Simulation summary

RPBE + transition-state theory with r2SCAN vibrations run on orthorhombic CaSi in No. 63, stoichiometric compound (remark: the same calculation in r2SCAN missed its lab check on diffusion in compounds; a lower path may exist) finished: Ea of the net-transport (non-tracer) diffusivity of Ca along b at 300 °C = 2.37 eV, base-10 logarithm of the net-transport diffusion coefficient of calcium along [010], as distinct from its tracer value, in cm²/s at 100 °C = -32.6, base-10 logarithm of the net-transport diffusion coefficient of calcium along [010], as distinct from its tracer value, in cm²/s at 300 °C = -21.4, base-10 logarithm of the net-transport diffusion coefficient of calcium along [010], as distinct from its tracer value, in cm²/s at 400 °C = -18.3